Calculations on the gas-phase reaction HfCp2Cl2 + Si(NH2)3 → HfCp2Cl + SiCl(NH2)3 (second reactant: a molecular model of a K centre, which is a threefold Si with an unpaired electron; surface modeled: silicon nitride) with ωB97M-V//ωB97X-D3(BJ) (remark: not checked against measurements; strong spin-orbit coupling is left out) yield a Δ_rH(298 K) of -54.7 kJ/mol, a ΔG_rxn (100 °C, 1 bar) of -56.4 kJ/mol, a ΔG_rxn (200 °C, 1 bar) of -56.8 kJ/mol, a ΔG_rxn (300 °C, 1 bar) of -57.2 kJ/mol and a ΔG_rxn (400 °C, 1 bar) of -57.6 kJ/mol.